hydroxylated α-cristobalite SiO$_{2}$(101) (single silanols, 4.9 OH/nm²), band of the C-C stretch of CH2 bonded to two C (mixed with the bend of CH bonded to two C and Ir; the 4th highest in wavenumber of 4 such; one mode per cell) at the reacting site after the step O-H* + Ir(EtCp)(cod) → O-Ir(cod)* + EtCpH (cod = 1,5-cyclooctadiene), 1.6 nm² supercell
functional: rev-vdW-DF2
remark: such values missed their lab check in r2SCAN+rVV10; the product may have lower forms
harmonic wavenumber: 774 cm-1

AlCl adsorbate on the Al/Ru-terminated RuAl(110) facet
functional: rev-vdW-DF2
shortest bond from adsorbate Al to surface Ru: 2.45 Å
shortest bond from adsorbate Al to surface Al: 2.84 Å
Al-Cl bond length within the adsorbate: 2.11 Å